Q: What does LDA (VWN) give for MgEr in Pm-3m, cubic?
A: The magnetic moment per atom is 1.13 μ_B/atom.

Task: estimate the vdW-DF-C09 result for BaMnCoAs2 in I-4m2, tetragonal (remark: doubtful).
Answer: magnetic moment per atom 0.34 μ_B/atom

Task: estimate the PBEsol result for Ba2TiRuO6 in P4/mmm, tetragonal (remark: doubtful).
Answer: magnetic moment per atom 0.05 μ_B/atom

Task: estimate the PBE result for Hf2ZrCr2N5 in I4/mmm, tetragonal (on the lattice of Hf2ZrTi2N5).
Answer: magnetic moment per atom 0.54 μ_B/atom

Task: estimate the r2SCAN result for NaTiSSe in Pmm2, orthorhombic (+1% biaxial strain in the (001) plane).
Answer: magnetic moment per atom 0.25 μ_B/atom

Q: What does PBEsol give for MnCoNi6 in C2/m, monoclinic (+0.5% biaxial strain in the (001) plane)?
A: The magnetic moment per atom is 1.09 μ_B/atom.

Q: What does r2SCAN give for cesium manganese iodide (CsMnI3) in P6_3/mmc, hexagonal (+3% biaxial strain in the (0001) plane, other dimensions held)?
A: The magnetic moment per atom is 0.00 μ_B/atom.

Q: What does PBE+U give for SrBiFeMnO6 in R3?
A: The magnetic moment per atom is 0.80 μ_B/atom.